Calculated properties

We ran r2SCAN+D3(BJ) on Se [No. 67] (at 3 gigapascals) and found that its longest Se–X distance (X = first-shell neighbor) is 2.151 Å and its ΔV/V_0 is -13.21 %.

When Zr3S3Se2Te [Cm] (-1.5% biaxial strain in the (001) plane) is calculated with r2SCAN+D3(BJ), the longest Se–X distance (X = first-shell neighbor) is 2.704 Å and the strain perpendicular to the (001) plane is 0.739 %.

When Ge3SSe2 [No. 38] ((001) in-plane biaxial strain of +1.6%) is calculated with r2SCAN+rVV10, the longest Se–X distance (X = first-shell neighbor) is 2.767 Å and the strain perpendicular to the (001) plane is -1.076 %.

We ran r2SCAN+D3(BJ) on Se3V2 [No. 12] ([010] axis strained uniaxially by -1.6%) and found that its longest Se–X distance (X = first-shell neighbor) is 2.549 Å and its strain averaged over the two transverse directions is 0.287 %.

We ran r²SCAN on Cs2PbSe6Sn [No. 1] ((001) in-plane biaxial strain of -2%) and found that its longest Se–X distance (X = first-shell neighbor) is 2.798 Å.

We ran r²SCAN on Ge6Se5Te [No. 12] ([100] axis strained uniaxially by +1.5%) and found that its longest Se–X distance (X = first-shell neighbor) is 3.256 Å and its strain averaged over the two transverse directions is -0.413 %.

We ran r2SCAN+rVV10 on Ge2Mg2Se3Te3 [No. 8] ((001) in-plane biaxial strain of +1%) and found that its longest Se–X distance (X = first-shell neighbor) is 3.392 Å and its strain perpendicular to the (001) plane is -1.729 %.

We ran r²SCAN on AsSc4Se3 [No. 65] ([010] axis strained uniaxially by +3%) and found that its longest Se–X distance (X = first-shell neighbor) is 2.948 Å and its strain averaged over the two transverse directions is -0.389 %.

When SSe2 [No. 4] (at 2 gigapascals) is calculated with r2SCAN+D3(BJ), the longest Se–X distance (X = first-shell neighbor) is 2.387 Å and the ΔV/V_0 is -10.45 %.

When C18H22Al2O4Se2 [No. 2] (at 2 gigapascals) is calculated with HSE06+D3, the longest Se–X distance (X = first-shell neighbor) is 1.902 Å and the ΔV/V_0 is -13.08 %.

When Mg3Se2Te [No. 71] is calculated with HSE06, the longest Se–X distance (X = first-shell neighbor) is 2.824 Å.